a-SiO₂, one CH4 molecule, at one cell's lowest site, centred 3 Å from the nearest atom of the undisturbed glass, closest contact H to O 2.44 Å, at rest by r2SCAN+rVV10 (remark: a learned potential made the glass) → Bader charge of the molecule 0.00 e, longest bond length in the molecule 1.093 Å, largest displacement of an atom of the glass 0.09 Å, strain energy of the glass 0.02 eV